Simulation summary

crystal & system & functional & shortest Sn-Si distance [Å] \\
\hline
gaseous Sn(SiH3)2⁺ & doublet, rearranged, cation of: bis(silyl)tin & ωB97X-D3(BJ) & 2.999 \\